Computed values

At the r2SCAN+rVV10 level, t-phase (P42/nmc) HfO2 with V dopants on 12.5% and compensating vacancies on 3.12% of the cation sublattice (zero stress, one Hf27V4O64 special quasirandom structure (SQS)) (remark: the tetragonal cell is distorted, and is tetragonal only on average) shows an effective coordination number of V of 4.2, a mean bond length of V of 1.762 Å, an effective coordination number of Hf of 6.4, a mean bond length of Hf of 2.120 Å, an effective coordination number of O of 2.8 and a mean bond length of O of 2.037 Å.
At the ωB97M-V//ωB97X-D3(BJ) level, the gas-phase dissociation Pd(acac)⁺ → Pd + acac⁺ (rearranged) (acac: acetylacetonato) (remark: not checked against measurements) shows a dissociation energy at 0 K of 3.01 eV.
According to a collision-limit estimate on r2SCAN-D4//PBE0-D3(BJ), the gas-phase reaction WCl3(OH)3 → WCl3(OH)2 + OH (remark: not checked against measurements) has a log10 of an upper bound on the high-pressure rate constant in s⁻¹ (200 °C) of -16.1, a log10 of an upper bound on the high-pressure rate constant in s⁻¹ (300 °C) of -10.1 and a log10 of an upper bound on the high-pressure rate constant in s⁻¹ (400 °C) of -5.9.
According to one-shot HSE06 on r2SCAN+rVV10 orbitals and geometries, an isolated slab with 7 metal-atom layers built from bulk P42/nmc ZrO2 in the (001) orientation (hkl relative to a 3.6 Å × 3.6 Å × 5.2 Å cell, unpassivated) (remark: not checked against measurements) has a surface energy (mean of both faces) of 1.3 J/m², an energy relative to the bulk monoclinic (P21/c) phase of 388.8 meV per cation and an energy of the crystal that it was cut from relative to the bulk monoclinic (P21/c) phase of 96.6 meV per cation.
At the HSE06-D3(BJ)//r2SCAN+rVV10 with a ωB97M-V cluster correction level, the reaction Si2H6(g) → Si2H5* + H* (dissociative adsorption) at the two atoms of one dimer (bare Si and bare Si) on Si(001)-(2×1):H surface, apart from the reacting sites (periodic surface cell, 2.36 nm²) (remark: not checked against measurements) shows an adsorption energy before reaction (negative if bound) of -0.57 eV and a reaction energy (from the separated reactants to the product) of -2.62 eV.
At the PBEsol ΔSCF on r2SCAN+rVV10 geometries level, a C atom (bonded to 2 F and 2 C; one of 4 alike) of intact adsorbed octafluorocyclobutane on clean m-HfO2(-111) (adsorption density 0.76 nm⁻²) (remark: not checked against measurements) shows a core-level C 1s binding-energy shift (relative to C bonded to 2 F and 2 C in gaseous C4F8) of -0.39 eV.
At the HSE level, Ir on Al's site in InAl7N8 (Cm) (an ordered alloy, on the 4b site with 4 N neighbours at a mean 1.90 Å, with the pure elements as reservoirs) (remark: a hybrid suits this metal reservoir poorly; not checked against measurements) shows a formation energy with Fermi level at valence band top (charge -2) of 14.04 eV.
At the r²SCAN level, Al substituting for Co at the coincidence interface of Si-terminated CoSi2(111) with Ta-terminated WC-type TaN(0001) (substituting on the most open Co site, one solute atom per 0.86 nm², matched at 7:12 surface cells, rotated by 10.9°, TaN strained by -2.2% and -2.2%) (remark: not checked against measurements; an idealized interface, with no sites tried inside the TaN) shows a segregation energy from a substitutional site in bulk CoSi2 (negative if bound) of -1.00 eV.
At the DFT-LDA level, wurtzite AlN with Gd on 16.7% of the cation sites ((0001) film at -1% biaxial strain, one quasi-random Al40Gd8N48 cell) (remark: the same calculation in r2SCAN+rVV10 missed its lab check) shows an electromechanical coupling kt² of 7.0 %.
At the HSE06-D3//r2SCAN+rVV10 level, SiPh(OMe)3 adsorbed on dried amorphous SiO2, with strained, exposed Si and 1.4 free OH per nm² (coverage 0.69 per nm², reacted: split into SiC8H11O2 (on O) and CH3O (on Si), 1 Si-O bond opened) (remark: the same calculation in r2SCAN+rVV10 missed its lab check; one small patch, and a learned potential made the glass; the surface is metastable, as it has a lower form; other products may be lower) shows a reactive adsorption energy from the gas (negative if exothermic) of -2.34 eV.
At the RPBE ΔSCF on r2SCAN+rVV10 geometries level, a surface Ir atom (bonded to 9 Ir, and to N of the adsorbate; 0.3 Å above the adsorbate-free surface's top heavy atom; one of 3 alike) beside intact adsorbed ZrCp(NMe2)3 on clean (111) surface of iridium (adsorption density 0.98 nm⁻²) (remark: its lab check passed, but had no case like this; at best metastable, as a reacted form is lower) shows a core-level Ir 4f7/2 binding energy (from the Fermi level, calibrated to one measured line) of 60.61 eV and a core-level Ir 4f7/2 binding-energy shift (relative to the substrate's own line) of -0.20 eV.
At the r2SCAN-D4//ωB97X-D3(BJ) level, the gas-phase ion-pair formation e⁻ + NbEtF4 → NbEtF3⁺ + F⁻ + e⁻ (remark: not checked against measurements) shows a thermochemical threshold energy at 0 K of 9.39 eV.
According to r2SCAN-D4//ωB97X-D3(BJ), gas-phase SnHF fragmenting into SnH and atomic fluorine (remark: not checked against measurements) has a bond dissociation energy at 0 K of 4.94 eV.
According to r²SCAN, AlN (P63mc) (wurtzite structure, in biaxial tension in (0001), equal strains in the plane, free along its normal) (remark: not checked against measurements) has an ideal biaxial strength (first peak of the true stress) of 25.2 GPa, an engineering biaxial strain at the peak stress of 7.5 % and a ratio of the ideal strength to the biaxial modulus of 0.051.
According to harmonic transition-state theory on r2SCAN+rVV10//rev-vdW-DF2, Ta(NH3)F* → Ta(NH3)* + F* on the N-terminated ε-TaN(10-11) surface (remark: the same calculation in rev-vdW-DF2 missed its lab check on barriers) has a log10 of the forward rate constant in s⁻¹ (200 °C) of 1.7, a log10 of the forward rate constant in s⁻¹ (300 °C) of 3.6, a log10 of the forward rate constant in s⁻¹ (400 °C) of 4.9 and a log10 of the backward rate constant in s⁻¹ (300 °C, per site at unit coverages) of 5.9.
At the rev-vdW-DF2//r2SCAN+rVV10 level, the reaction PH2* → PH* + H* (decomposition of an adsorbed fragment; the group's H moves to a surface Ge atom that is bonded to its site, and its P atom bonds to a surface Ge atom that is bonded to its site) at neighbouring atoms of two dimers in one row (Ge-PH2 and Ge-H) on otherwise clean germanium (001)-(2×1) surface (periodic surface cell, 2.56 nm²) (remark: r2SCAN+rVV10 missed its lab check on barriers) shows an activation barrier of 0.79 eV and a reverse barrier of 0.80 eV.
According to transition-state theory on r2SCAN+rVV10, the reaction [C5H7O2]* + Hf(MeCp)2Me2 → Me* + [C5H7O2]Hf(MeCp)2Me (Hf(MeCp)2Me2 = dimethylbis(methylcyclopentadienyl)hafnium) at a full inhibitor layer of acetylacetone (enol) (bound by Hacac + NH2* → C5H7O2* + NH3; 3.4 per nm²) on amorphous Si3N4 with 4.3 NH2 and 4.3 NH per nm² (1.16 nm² cell, gas at 10 Pa) (remark: not checked against measurements; from a constrained structure, not a true saddle; its edge-sharing tetrahedra may be unusually reactive; one patch of a glass that a learned potential made; the final products' energy is unknown; the slab has a lower form; with estimated vibrations) has a log10 of the net rate per site in s⁻¹, ignoring competing reactions (150 °C) of -46.2, a log10 of the net rate per site in s⁻¹, ignoring competing reactions (250 °C) of -38.0 and a log10 of the net rate per site in s⁻¹, ignoring competing reactions (350 °C) of -32.4.
According to r²SCAN, N on O's site with added F near the interface of amorphous Al2O3 on amorphous InGaZnO4 (0.2 Å into the amorphous InGaZnO4 from interface 1) (remark: one site in one model; includes a wider rearrangement of the stack; not checked against measurements) has a binding energy (positive if bound) relative to a free F atom (charge +2 before and after) of 3.82 eV and a binding energy (positive if bound) relative to a free F atom (charge +1 before and after) of 3.91 eV.
According to PBEsol ΔSCF on r2SCAN+rVV10 geometries, a Cl atom (bonded to Al of the surface; Cl-surface Al 2.18 Å) of the adsorbed product of the step MoO2Cl* → MoO2* + Cl* (earlier: MoO2Cl2 dissociates at its bond to Cl) on clean (111) surface of aluminum (adsorption density 0.91 nm⁻²) (remark: its lab check passed, but had no case like this; the product may have lower forms) has a core-level Cl 2p3/2 binding energy (from the Fermi level, calibrated to one measured line) of 198.17 eV.
According to transition-state theory on rev-vdW-DF2//r2SCAN+rVV10, the reaction H* + H* → H2(g) (recombinative desorption) at the two atoms of one dimer (Ge-H and Ge-H) on otherwise clean Si(001)-2×1, with its top two layers of Ge (periodic surface cell, 2.36 nm²) (remark: r2SCAN+rVV10 missed its lab check on barriers; a higher saddle may lie on the way; other bonds change too; the surface rearranged as it relaxed) has a log10 of the rate constant of crossing the barrier in s⁻¹ (400 °C) of 1.3, a log10 of the rate constant of crossing the barrier in s⁻¹ (600 °C) of 4.1, a log10 of the rate constant of crossing the barrier in s⁻¹ (800 °C) of 5.9 and a log10 of the rate constant of crossing the barrier in s⁻¹ (1000 °C) of 7.2.
At the r²SCAN level, tungsten diffusing by the vacancy mechanism in ZrB2 (P6/mmm, hexagonal) (substitutional on the Zr site, paired with V_Zr) (remark: not checked against measurements; activation energies built on it missed their lab check) shows a migration barrier (within the (001) plane) of 6.70 eV, a upper bound on the migration barrier (in all three dimensions) of 8.42 eV and a top of the highest hop in which the guest moves (above the lowest guest-vacancy pair) of 6.70 eV.
According to rev-vdW-DF2, solid Ti(C9H13)(C5H5)Cl2 (C9H13 has SMILES CCCCc1ccc[cH-]1) (molecular crystal, space group Pna21, 4 formula units per primitive cell, hypothetical packing copied from the Zr analogue) has a mean Ti-Cl bond length of 2.364 Å, a mean Ti-C bond length of 2.394 Å, a shortest intermolecular Cl-H contact of 2.57 Å, a shortest intermolecular H-H contact of 2.17 Å, a shortest intermolecular C-H contact of 2.76 Å and a shortest intermolecular Ti-Cl contact of 4.36 Å.
At the r²SCAN level, a peroxide O-O dimer (self-trapped holes, defect charge +2) in amorphous In-Ga-O (1:2 In:Ga) (in the few-Å vicinity of a VBM O atom, initially threefold coordinated by In (2.02, 2.08, 2.12 Å)) (remark: a learned potential made the glass; not checked against measurements, and a related check on crystals missed; a single hole may be bound too weakly; one site in one model; the holes would rather be in the valence band) shows an effective correlation energy U of -0.44 eV.
At the harmonic transition-state theory on r2SCAN+rVV10//rev-vdW-DF2 level, the reaction Ti(N(CH3)2)3(Cp)* → Ti(N(CH3)2)2(Cp)* + N(CH3)2* on N/Ti-terminated TiN(100) (remark: the same calculation in rev-vdW-DF2 missed its lab check on barriers) shows a log10 of the forward rate constant in s⁻¹ (200 °C) of 1.3, a log10 of the forward rate constant in s⁻¹ (300 °C) of 2.8, a log10 of the forward rate constant in s⁻¹ (400 °C) of 3.9, a log10 of the backward rate constant in s⁻¹ (300 °C, per site at unit coverages) of -11.8 and a log10 of the reaction probability per collision from the gas (300 °C) of -7.0.